According to r2SCAN molecular dynamics, the recoil ejection of O from the surface of initially bare cubic TaN(100), then modified (added O: 7.8 per nm²) (single trajectory, topmost O bonded to 2 Ta atoms of the slab and given 11.1 eV of kinetic energy along the outward normal, 0.77 nm² supercell, T = 0 K) has a sphere-integrated magnetic moment on the O after 54.72 fs of 1.25 Bohr magnetons.

According to r2SCAN, interstitial O near the interface of amorphous Al2O3 on β-Ga2O3(-201) (4.2 Å into the β-Ga2O3 from interface 1, bonded to 2 O at charge +2, bonded to 3 Ga at charge -2) (remark: one site in one model; not converged with the cell's size; the same calculation in HSE06 missed its lab check) has a U_eff = E(q+1) + E(q−1) − 2E(q) at q = -1 of -0.35 eV.

At the DD-r2SCAN level, the Cu_Ga–Si_As pair in zinc-blende gallium monoarsenide (most favourable atomic arrangement for each defect charge) shows a lowest principal value of the defect elastic dipole, q = -1, Fermi energy at the valence-band maximum (expansion positive) of -12.3 eV, a middle eigenvalue of the elastic dipole tensor, charge state -1, EF at the valence band maximum (positive for lattice expansion) of 1.2 eV and a largest principal value of the elastic dipole tensor in charge state -1 with the Fermi level at the VBM (positive for lattice expansion) of 1.2 eV.

According to PBEsol ΔSCF on HSE06 geometries, an O atom (bonded to 2 Si at 1.61 to 1.62 Å with an angle of 126°; 2.0 Å from the defect's centre; 5.3 Å into the amorphous SiO2 from the interface) at a Si dangling bond (backed by three O) with added F (charge 0; 4.6 Å into the amorphous SiO2 from the interface) in a stack of SiO₂/Si(110) (remark: atoms' shifts narrowly missed their lab check; one small model of the interface) has a ΔEB(O 1s) relative to the same atom in the defect-free system of 0.29 eV, an O 1s ΔBE, initial-state part (with defect minus without, same atom) of 0.17 eV and a final-state term of ΔEB(O 1s) relative to the same atom in the defect-free model of 0.12 eV.